crystal  system  theory  remark  hTST prefactor for jumps across [100] [THz]  imaginary frequency at the top of the migration barrier across [100], given as a positive number [THz]
surface Si vacancy on Rh/Si-terminated RhSi(010) (MnP structure)  ideal, unreconstructed surface  DFT (r2SCAN)  not checked against measurements; a lower path may exist  54  3.9